{"formula": "monoclinic La2Rh2Ge", "sg": "No. 15", "xc": "DFT (r2SCAN)", "electrons per atom (filled shells, Ge 4s)": 1.4, "band centre from the Fermi level (filled shells, Ge 4s) [eV]": -8.97, "electrons per atom (filled shells, Ge 4p)": 2.8, "band centre from the Fermi level (filled shells, Ge 4p) [eV]": -2.94}
{"formula": "orthorhombic VMnPd4", "sg": "No. 47", "xc": "DFT (r2SCAN)", "electrons per atom (filled shells, V 3d)": 3.7, "band centre from the Fermi level (filled shells, V 3d) [eV]": -1.79, "electrons per atom (filled shells, Mn 3d)": 5.4, "band centre from the Fermi level (filled shells, Mn 3d) [eV]": -3.26, "electrons per atom (filled shells, Pd 4d)": 9.3, "band centre from the Fermi level (filled shells, Pd 4d) [eV]": -3.10}
{"formula": "trigonal LiPdCd", "sg": "No. 156", "xc": "DFT (r2SCAN)", "electrons per atom (filled shells, Pd 4d)": 9.6, "band centre from the Fermi level (filled shells, Pd 4d) [eV]": -2.70, "electrons per atom (filled shells, Cd 4d)": 10, "band centre from the Fermi level (filled shells, Cd 4d) [eV]": -9.07}
{"formula": "orthorhombic HfZr2FeRh2Al3", "sg": "No. 38", "xc": "DFT (r2SCAN)", "electrons per atom (filled shells, Hf 5d)": 3.0, "band centre from the Fermi level (filled shells, Hf 5d) [eV]": -2.61, "electrons per atom (filled shells, Zr 4d)": 3.0, "band centre from the Fermi level (filled shells, Zr 4d) [eV]": -2.43, "electrons per atom (filled shells, Fe 3d)": 6.9, "band centre from the Fermi level (filled shells, Fe 3d) [eV]": -2.06}
{"formula": "TlV(SO4)2", "sg": "P-3", "xc": "r2SCAN+U", "electrons per atom (filled shells, Tl 6s)": 2.0, "band centre from the valence band top (filled shells, Tl 6s) [eV]": -3.02, "electrons per atom (filled shells, Tl 6p)": 0.4, "band centre from the valence band top (filled shells, Tl 6p) [eV]": -4.71, "electrons per atom (filled shells, V 3d)": 3.1, "band centre from the valence band top (filled shells, V 3d) [eV]": -2.21}
{"formula": "tetragonal LaSbTe", "sg": "No. 139", "xc": "r2SCAN+rVV10", "electrons per atom (filled shells, La 5d)": 2.0, "electrons per atom (filled shells, La 4f)": 0.2, "band centre from the Fermi level (filled shells, La 4f) [eV]": -1.39, "electrons per atom (filled shells, Sb 5s)": 1.7, "band centre from the Fermi level (filled shells, Sb 5s) [eV]": -8.97, "electrons per atom (filled shells, Sb 5p)": 3.4}
{"formula": "hexagonal Pd6Sn2As", "sg": "No. 189", "xc": "DFT (r2SCAN)", "electrons per atom (filled shells, As 4s)": 1.6, "band centre from the Fermi level (filled shells, As 4s) [eV]": -12.43, "electrons per atom (filled shells, As 4p)": 3.5, "band centre from the Fermi level (filled shells, As 4p) [eV]": -5.29}
{"formula": "tetragonal TiNi6Sn", "sg": "No. 123", "xc": "DFT (r2SCAN)", "electrons per atom (filled shells, Sn 5p)": 3.0, "band centre from the Fermi level (filled shells, Sn 5p) [eV]": -4.69}
{"formula": "tetragonal Ni5Zn4Ga", "sg": "No. 123", "xc": "DFT (r2SCAN)", "electrons per atom (filled shells, Ni 3d)": 9.0, "band centre from the Fermi level (filled shells, Ni 3d) [eV]": -1.92, "electrons per atom (filled shells, Zn 3d)": 10, "band centre from the Fermi level (filled shells, Zn 3d) [eV]": -7.48, "electrons per atom (filled shells, Ga 4s)": 1.1, "band centre from the Fermi level (filled shells, Ga 4s) [eV]": -7.92}
{"formula": "tetragonal LaPd2In2", "sg": "No. 139", "xc": "DFT (r2SCAN)", "electrons per atom (filled shells, In 5s)": 1.1, "band centre from the Fermi level (filled shells, In 5s) [eV]": -5.84, "electrons per atom (filled shells, In 5p)": 2.1, "band centre from the Fermi level (filled shells, In 5p) [eV]": -3.00}
{"formula": "monoclinic arsenic nitride", "sg": "No. 12", "xc": "r2SCAN+rVV10", "electrons per atom (filled shells, As 4s)": 1.8, "band centre from the valence band top (filled shells, As 4s) [eV]": -9.80, "electrons per atom (filled shells, As 4p)": 3.0, "band centre from the valence band top (filled shells, As 4p) [eV]": -2.42, "electrons per atom (filled shells, N 2p)": 3.0, "band centre from the valence band top (filled shells, N 2p) [eV]": -6.55}
{"formula": "orthorhombic CaPdSn", "sg": "No. 62", "xc": "DFT (r2SCAN)", "electrons per atom (filled shells, Pd 4d)": 9.5, "band centre from the Fermi level (filled shells, Pd 4d) [eV]": -3.20, "electrons per atom (filled shells, Sn 5s)": 1.6, "band centre from the Fermi level (filled shells, Sn 5s) [eV]": -7.52, "electrons per atom (filled shells, Sn 5p)": 3.3, "band centre from the Fermi level (filled shells, Sn 5p) [eV]": -2.51}
{"formula": "cubic NbRhSn", "sg": "No. 216", "xc": "DFT (r2SCAN)", "electrons per atom (filled shells, Sn 5p)": 2.9, "band centre from the valence band top (filled shells, Sn 5p) [eV]": -2.49}
{"formula": "Sc7IrBr12", "sg": "R-3", "xc": "r2SCAN+rVV10", "electrons per atom (filled shells, Sc 3d)": 1.7, "band centre from the valence band top (filled shells, Sc 3d) [eV]": -2.96, "electrons per atom (filled shells, Ir 5d)": 7.8, "band centre from the valence band top (filled shells, Ir 5d) [eV]": -3.14, "electrons per atom (filled shells, Br 4p)": 5.4, "band centre from the valence band top (filled shells, Br 4p) [eV]": -5.11}
{"formula": "BiPO4", "sg": "Pmn21", "xc": "DFT (r2SCAN)", "electrons per atom (filled shells, Bi 6s)": 1.9, "band centre from the valence band top (filled shells, Bi 6s) [eV]": -8.26, "electrons per atom (filled shells, Bi 6p)": 1.2, "band centre from the valence band top (filled shells, Bi 6p) [eV]": -4.60, "electrons per atom (filled shells, P 3p)": 1.0, "band centre from the valence band top (filled shells, P 3p) [eV]": -5.36}
{"formula": "monoclinic Cs3(HSeO4)(SeO4)", "sg": "No. 11", "xc": "DFT (r2SCAN)", "electrons per atom (filled shells, O 2p)": 4.9, "band centre from the valence band top (filled shells, O 2p) [eV]": -1.93}
{"formula": "triclinic C4H6O2S2", "sg": "No. 2", "xc": "r2SCAN+rVV10", "electrons per atom (filled shells, C 2p)": 2.6, "band centre from the valence band top (filled shells, C 2p) [eV]": -6.17, "electrons per atom (filled shells, H 1s)": 0.6, "band centre from the valence band top (filled shells, H 1s) [eV]": -6.44, "electrons per atom (filled shells, O 2p)": 4.5, "band centre from the valence band top (filled shells, O 2p) [eV]": -5.33}
{"formula": "tetragonal Ni12CuGe3", "sg": "No. 123", "xc": "DFT (r2SCAN)", "electrons per atom (filled shells, Ge 4p)": 3.1, "band centre from the Fermi level (filled shells, Ge 4p) [eV]": -4.98}
{"formula": "cubic Zr3Co6Ge2", "sg": "No. 229", "xc": "DFT (r2SCAN)", "electrons per atom (filled shells, Ge 4p)": 3.3, "band centre from the Fermi level (filled shells, Ge 4p) [eV]": -3.90}
{"formula": "triclinic C15H9F5N2O2SSe", "sg": "No. 2", "xc": "r2SCAN+rVV10", "electrons per atom (filled shells, N 2p)": 2.7, "band centre from the valence band top (filled shells, N 2p) [eV]": -5.34, "electrons per atom (filled shells, Se 4p)": 3.7, "band centre from the valence band top (filled shells, Se 4p) [eV]": -2.92, "electrons per atom (filled shells, S 3p)": 1.3, "band centre from the valence band top (filled shells, S 3p) [eV]": -10.60}
{"formula": "cubic TmCu4Ag", "sg": "No. 216", "xc": "DFT (r2SCAN)", "electrons per atom (filled shells, Tm 5d)": 2.6, "band centre from the Fermi level (filled shells, Tm 5d) [eV]": -2.78, "electrons per atom (filled shells, Cu 3d)": 9.7, "band centre from the Fermi level (filled shells, Cu 3d) [eV]": -3.15, "electrons per atom (filled shells, Ag 4d)": 9.8, "band centre from the Fermi level (filled shells, Ag 4d) [eV]": -5.17}
{"formula": "CsYBeF6", "sg": "P21/m", "xc": "DFT (r2SCAN)", "electrons per atom (filled shells, Cs 5p)": 5.9, "band centre from the valence band top (filled shells, Cs 5p) [eV]": -3.86, "electrons per atom (filled shells, Y 4d)": 0.9, "band centre from the valence band top (filled shells, Y 4d) [eV]": -2.17, "electrons per atom (filled shells, F 2p)": 5.6, "band centre from the valence band top (filled shells, F 2p) [eV]": -1.35}
{"formula": "orthorhombic SrEr2S4", "sg": "No. 62", "xc": "DFT (r2SCAN)", "electrons per atom (filled shells, Er 5d)": 1.8, "electrons per atom (filled shells, S 3p)": 4.9, "band centre from the valence band top (filled shells, S 3p) [eV]": -1.86}
{"formula": "tetragonal La2NbPt3Ge4", "sg": "No. 115", "xc": "DFT (r2SCAN)", "electrons per atom (filled shells, Pt 5d)": 8.9, "band centre from the Fermi level (filled shells, Pt 5d) [eV]": -3.95, "electrons per atom (filled shells, Ge 4s)": 1.4, "band centre from the Fermi level (filled shells, Ge 4s) [eV]": -9.12, "electrons per atom (filled shells, Ge 4p)": 2.8, "band centre from the Fermi level (filled shells, Ge 4p) [eV]": -3.51}